First-principles data

| compound | symmetry | case | method | result |
|---|---|---|---|---|
| LaSc₂Ga₂ | I4/mmm, no. 139 | substitutional tantalum on the scandium site, 1 in 10 | rMS-RPBEl | D(E) averaged from about 0.4 eV below to about 0.4 eV above EF 0.945 states/eV per atom |
| HfTiGe | P31m, no. 157 | - | r²SCAN | D(E) averaged from about 0.4 eV below to about 0.4 eV above EF 0.570 states/eV per atom |
| D019 MoIr₃ | - | substitutional zinc on the iridium site, 1 in 18 | PBEsol | D(E) averaged from about 0.4 eV below to about 0.4 eV above EF 0.646 states/eV per atom |
| CsSmS₂ | P6₃/mmc, no. 194 | - | r²SCAN | D(E) averaged from about 0.4 eV below to about 0.4 eV above EF 0.606 states/eV per atom; electron spin polarization in an energy window around EF 99.02 %; maximum site-projected spin moment 5.163 μB |
| CaZn₂Sb₂ | Amm2, no. 38 | substitutional tin on the antimony site (8-fold site), 1 in 12 | r2SCAN+SOC | D(E) averaged from about 0.4 eV below to about 0.4 eV above EF 0.182 states/eV per atom |
| Ru2Ir3Zn | P4/mmm | - | optB88-vdW | D(E) averaged from about 0.4 eV below to about 0.4 eV above EF 0.784 states/eV per atom |
| Sr₂Ag₄SbAs₃ | C222, no. 21 | substitutional tin on the arsenic site (8-fold site), 1 in 9 | LDA | D(E) averaged from about 0.4 eV below to about 0.4 eV above EF 0.264 states/eV per atom |
| ScHf₂N₃ | P-3m1, no. 164 | - | SOGGA | D(E) averaged from about 0.4 eV below to about 0.4 eV above EF 0.269 states/eV per atom |
| Pt₃Ge₂Si₂ | P-1, no. 2 | substitutional antimony on the germanium site, 1 in 10 | HSE06 | D(E) averaged from about 0.4 eV below to about 0.4 eV above EF 0.237 states/eV per atom |
| PtCoO₂ delafossite | - | substitutional nickel on the cobalt site, 14.3% Ni | PBEsol | D(E) averaged from about 0.4 eV below to about 0.4 eV above EF 0.312 states/eV per atom; electron spin polarization in an energy window around EF 23.11 %; net magnetic moment of the simulation cell (spin only) 1.216 μB; maximum site-projected spin moment 0.864 μB |
| TiRu₂NiAl₂ | P4mm, no. 99 | substitutional gallium on the aluminum site (next to 5 Al, 4 Ni, 4 Ru and 1 Ti), 1 in 8 | HSE06 | D(E) averaged from about 0.4 eV below to about 0.4 eV above EF 0.257 states/eV per atom |
| Ba₂YHfO₆ | Fm-3m, no. 225 | substitutional molybdenum on the hafnium site, 1 in 4 | optB86b-vdW | D(E) averaged from about 0.4 eV below to about 0.4 eV above EF 0.635 states/eV per atom; net magnetic moment of the simulation cell (spin only) 0.037 μB; maximum site-projected spin moment 0.002 μB |
| Sc3Ti5N8 | R-3m | neutral N vacancy (next to 3 Sc and 3 Ti), 32-atom cell | HSE06 | D(E) averaged from about 0.4 eV below to about 0.4 eV above EF 0.280 states/eV per atom |
| Nb₃GaC | Cmcm, no. 63 | neutral gallium-site vacancy, 30-atom cell | PBEsol | D(E) averaged from about 0.4 eV below to about 0.4 eV above EF 0.558 states/eV per atom |
| L12 NbIr₃ | - | substitutional zinc on the iridium site, 1 in 24 | HISS | D(E) averaged from about 0.4 eV below to about 0.4 eV above EF 0.247 states/eV per atom |
| ε-Fe₂N | P-31m, no. 162 | substitutional carbon on the nitrogen site (site 1 of 2), 1 in 9 | r²SCAN | D(E) averaged from about 0.4 eV below to about 0.4 eV above EF 0.601 states/eV per atom; electron spin polarization in an energy window around EF -7.58 %; net magnetic moment of the simulation cell (spin only) 53.89 μB; maximum site-projected spin moment 3.083 μB |
| LaCdInGaAl4 | P4mm | - | LDA | D(E) averaged from about 0.4 eV below to about 0.4 eV above EF 0.386 states/eV per atom |
| MoSn3S4Te4 | Cm | neutral Mo interstitial, 24-atom cell | AM05 | D(E) averaged from about 0.4 eV below to about 0.4 eV above EF 0.373 states/eV per atom |
| Sc10Ge4N3 | I4/mmm | F substituting for N (site 1 of 2), 1 in 6 | PBEsol | D(E) averaged from about 0.4 eV below to about 0.4 eV above EF 0.683 states/eV per atom |
| HfZr2Se3Te3 | P3m1 | S substituting for Te (site 3 of 3), 1 in 12 | rev-vdW-DF2 | D(E) averaged from about 0.4 eV below to about 0.4 eV above EF 0.232 states/eV per atom |
| Ba₂Sr₂Cu | P4/mmm, no. 123 | neutral strontium-on-barium antisite (14-fold site), 30-atom cell | r2SCAN+SOC | D(E) averaged from about 0.4 eV below to about 0.4 eV above EF 1.054 states/eV per atom |
| MgY₂Cu₂ | P4/mbm, no. 127 | substitutional lutetium on the yttrium site, 25% Lu | LDA | D(E) averaged from about 0.4 eV below to about 0.4 eV above EF 0.819 states/eV per atom |
| MnAl12 | Im-3 | Bi substituting for Mn, 1 in 4 | PBEsol | D(E) averaged from about 0.4 eV below to about 0.4 eV above EF 0.388 states/eV per atom |
| Pd₁₀InHgSe₂ | I4/mmm, no. 139 | - | LAK | D(E) averaged from about 0.4 eV below to about 0.4 eV above EF 0.320 states/eV per atom |